DFT results

monoclinic CuSr2F8 (space group C2/m, No. 12) | r²SCAN0 | computed band gap E_g 1.8 eV
trigonal Al3InAs4 (space group P3m1, No. 156), (11-20) slab, thickness t = 4.1 Å | N12-SX | computed band gap E_g 2.7 eV
trigonal Cu2Rh (space group P-3m1, No. 164), (0001) slab, thickness t = 18.8 Å | DFT-r2SCAN | computed band gap E_g 0.0 eV
tetragonal Bi3Mg4K2Rb2Sb (space group I4mm, No. 107) | PBEsol0 | computed band gap E_g 1.7 eV
Al2B2P3As (space group P3m1), (11-20) surface, 8.8 Å film | N12 | computed band gap E_g 1.0 eV
rhombohedral Al2Zn2Pd3 (space group R-3m, No. 166), (0001) slab, thickness t = 13.6 Å | r²SCAN-L | computed band gap E_g 0.0 eV
monoclinic InAu2SbO4 (space group P2/m, No. 10) | DFT-HSE06 | computed band gap E_g 2.0 eV
tetragonal ZnZrSc4 (space group P4/mmm, No. 123) | HISS | computed band gap E_g 0.0 eV
Na2Tl3Br5 (space group C2/m) | GW (G0W0 from r²SCAN) | computed band gap E_g 4.2 eV
trigonal IrRu2 (space group P-3m1, No. 164) | DFT-PBEsol | computed band gap E_g 0.0 eV
WTa2ZrC4, thin (11-20)-oriented layer, about 8 Å thick, with hafnium in place of the outermost tantalum | DFT-HSE06 | computed band gap E_g 0.0 eV
triclinic Cd2MgTe2Se (space group P1, No. 1) | DFT-PBEsol | computed band gap E_g 1.1 eV
AuMgBa, thin (101)-oriented layer, ≈12-Å-thick layer, indices in the ordered crystal's lattice basis | DFT-HSE06 | computed band gap E_g 0.0 eV
rhombohedral Cu2MgSe2 (space group R-3m, No. 166), (10-11) slab, thickness t = 10.0 Å | vdW-DF-cx | computed band gap E_g 0.4 eV
orthorhombic rubidium permanganate (space group Pnma, No. 62) | r²SCAN+SOC | computed band gap E_g 2.5 eV
Ru6WTi5, thin (001)-oriented layer, roughly 13 Å in thickness, a {110} face of the cubic parent, outermost ruthenium substituted with aluminum | SG4 | computed band gap E_g 0.0 eV
Al12Cr, thin (001)-oriented layer, about 8 Å thick, with zinc in place of the outermost aluminum | DFT-r2SCAN | computed band gap E_g 0.0 eV
tetragonal Ta2ZrN (space group P4/nmm, No. 129), (100) slab, thickness t = 6.6 Å | DFT-PBEsol | computed band gap E_g 0.0 eV
hexagonal Mn3Ta2Si (space group P6_3/mmc, No. 194), (10-10) slab, thickness t = 8.3 Å | DFT-r2SCAN | computed band gap E_g 0.0 eV
α-plumbous chloride, (001) slab, thickness t = 10.0 Å | GW (G0W0 from r²SCAN) | computed band gap E_g 4.8 eV [experiment: bulk PbCl2 (orthorhombic, Pnma): band gap 4.86 eV (5 K, from n=1 and n=2 excitons, assumed hydrogenic, exciton series)]
monoclinic Na3Fr2Br5 (space group C2/m, No. 12), (010) slab, thickness t = 7.0 Å | DFT-HSE06 | computed band gap E_g 4.5 eV
ZrHfO4 (space group I41/a) | DD-RSH-CAM | computed band gap E_g 6.9 eV
cubic Sn2Sc6N (space group Fm-3m, No. 225), (111) slab, thickness t = 5.1 Å | DFT-r2SCAN | computed band gap E_g 0.0 eV
orthorhombic BiCuS2 (space group Fdd2, No. 43), (100) slab, thickness t = 7.6 Å | DFT-HSE06 | computed band gap E_g 1.6 eV [experiment: bulk BiCuS2 (Pnma): band gap 1.65 eV (approximate value)]